DFT results

## Fe1 In1 (P6/mmm, no. 191)
SCAN+rVV10 results
magnetic moment per atom: 1.18 μ_B/atom

## Au1 Ba2 Cu1 O4 (P4/mmm, no. 123)
r²SCAN results
remark: doubtful
magnetic moment per atom: 0.07 μ_B/atom

## Zr2VAl3 (R-3m), -1.2% uniaxial strain along [0001]
r²SCAN results
magnetic moment per atom: 0.20 μ_B/atom

## Ga1 Mn1 Sn1 (I4mm, no. 107), +1% biaxial strain in the (001) plane
mBEEF results
magnetic moment per atom: 0.00 μ_B/atom